formula; symmetry; case; functional; result
MoNb₂Se₈W; Pmm2, no. 25; -2.25% [001] uniaxial strain; PBE+D3(BJ); "energy relative to the unstrained cell 5.172 meV/atom; uniaxial stress, positive in tension -3.658 GPa"
MgZn3O4; P3m1; +1.6% biaxial strain in the (0001) plane, other dimensions held; rigid-ion Morse (force field); "energy relative to the unstrained cell 5.944 meV/atom; mean in-plane stress, positive in tension 4.894 GPa"
graphite (C); P6₃/mmc, no. 194; -0.5% (0001) biaxial strain; optB88-vdW; "energy relative to the unstrained cell 1.655 meV/atom; mean in-plane stress, positive in tension -6.210 GPa"
Ba2LaNbS6; C2/m; +0.8% biaxial strain in the (001) plane; PET-OMAD-S (machine-learned potential); "energy relative to the unstrained cell 0.450 meV/atom; mean in-plane stress, positive in tension 0.334 GPa"
CInTi₂ MAX phase; -; (112̄0) in-plane biaxial strain of +1.5%, no out-of-plane cell relaxation; PET-OMAD-S (machine-learned potential); "energy relative to the unstrained cell 6.176 meV/atom; mean in-plane stress, positive in tension 4.322 GPa"
AlCo₂Pb₂; P3̄m1, no. 164; +2% (0001) biaxial strain; EAM (force field); "energy relative to the unstrained cell 3.550 meV/atom; mean in-plane stress, positive in tension 1.306 GPa"
Hf3ZrS5Se3; Cm; +0.5% biaxial strain in the (100) plane; PET-OMat-S+D3(BJ) (machine-learned potential); "energy relative to the unstrained cell 0.508 meV/atom; mean in-plane stress, positive in tension 0.739 GPa"
HfZrGe2O8; I-4; +3% biaxial strain in the (100) plane, other dimensions held; MACE-MPA-0 (machine-learned potential); "energy relative to the unstrained cell 25.86 meV/atom; mean in-plane stress, positive in tension 12.01 GPa"
rhombohedral Al₄C₃; -; +1.5% (0001) biaxial strain; PET-OMat-S+D3(BJ) (machine-learned potential); "energy relative to the unstrained cell 6.770 meV/atom; mean in-plane stress, positive in tension 6.117 GPa"
MoSSe; -; 2D sheet, uniaxially strained by +3.6% along a shortest lattice vector, transverse dimensions unchanged; PET-OMAD-S (machine-learned potential); "energy relative to the unstrained cell 13.89 meV/atom; uniaxial stress, positive in tension 4.071 N/m"
Hf3Zr3C2N2; Pm; +1.6% biaxial strain in the (010) plane, other dimensions held; PET-OMAD-S (machine-learned potential); "energy relative to the unstrained cell 8.902 meV/atom; mean in-plane stress, positive in tension 6.115 GPa"
Ni₃Pt; C2/m, no. 12; +1% axial strain along [001] at fixed cross-section; PET-OMat-S (machine-learned potential); "energy relative to the unstrained cell 1.209 meV/atom; uniaxial stress, positive in tension 3.198 GPa"